Computed values

Within r2SCAN meta-GGA, Sr3InAlSi2 in Imm2 is found to have a cell length a of 4.270 Å, a lattice parameter b of 4.871 Å, a c-axis lattice parameter of 19.53 Å, a theoretical density of 3.767 g/cm³, a mean distance to the closest neighbouring atom of 2.925 Å and a minimum nearest-neighbour distance of 2.525 Å. Within r2SCAN meta-GGA, Co2La2Mg3 in C2/m is found to have a cell length a of 10.13 Å, a lattice parameter b of 4.410 Å, a c-axis lattice parameter of 7.291 Å, a theoretical density of 4.826 g/cm³, a mean distance to the closest neighbouring atom of 2.710 Å and an angle between the a and c axes of the conventional cell of 98.10 deg. Within r2SCAN meta-GGA, S substituting for Se in chalcopyrite CuAlSe2 in I-42d (1 in 16) is found to have a cell length a of 5.578 Å, a c-axis lattice parameter of 11.00 Å, an average distance from the dopant site to its 4 nearest neighbors of 2.293 Å and a ΔV/V (per-atom volumes) of -1.004 %. Sr(Rb) (site 1 of 3) in Au2KRb3Sb2 in Pm (1 in 12) was studied in r2SCAN meta-GGA, where its cell length a equals 6.680 Å, its lattice parameter b equals 6.780 Å, its c-axis lattice parameter equals 6.702 Å, its average distance from the dopant site to its 15 nearest neighbors equals 3.963 Å and its ΔV/V (per-atom volumes) equals -2.230 %.